DFT results

Q: What does r2SCAN+rVV10 give for the (01-11) surface of α-Mg3Bi2 [P-3m1] (ending in Bi over Mg, from the bulk band edges)?
A: The ionisation energy is 4.7 eV.

Q: What does HSE06 give for the BaSn$_{2}$S$_{4}$ (100) surface [Pnma] (top layer S, then 2 Sn, from the bulk band edges)?
A: The ionisation energy is 5.7 eV.

Q: What does HSE06 give for the AgNi(SO$_{4}$)$_{2}$ (010) surface [P-1] (top layer O (out of SO), then S (out of SO) and O, from the bulk band edges)?
A: The ionisation energy is 10.2 eV.

Q: What does HSE06 give for the Cd$_{2}$Mn$_{3}$O$_{8}$ (001) surface [C2/m] (top layer O, then O and 2 Mn, from the bulk band edges)?
A: The ionisation energy is 7.8 eV.

Q: What does HSE06 give for the (110) surface of BaSr3O4 [Pm-3m] (ending in half a plane of Sr2O2 over BaSrO2, from the bulk band edges)?
A: The ionisation energy is 3.9 eV.

Q: What does r2SCAN+U give for the Co$_{2}$Mn$_{3}$O$_{8}$ (100) surface [Pmn2$_{1}$] (top layer O, then O (out of MnO), Mn (out of MnO) and Co$_{2}$MnO$_{4}$, from the bulk band edges)?
A: The ionisation energy is 5.9 eV.

Task: estimate the HSE06 result for the AgInP$_{2}$O$_{7}$ (001) surface [P2$_{1}$/c] (top layer a half-occupied layer of O, then a half-occupied layer of O, P, P, O, O, a half-occupied layer of O, a half-occupied layer of O, O, Ag, 2 In, Ag, O, 2 O, 2 O, O, O, P, P, P, P, O, O, 2 O, 2 O and O, from the bulk band edges).
Answer: ionisation energy 11.1 eV

Q: What does HSE06 give for the CuBS$_{2}$ (10-1) surface [P2$_{1}$] (top layer Cu, then S, from the bulk band edges)?
A: The ionisation energy is 6.1 eV.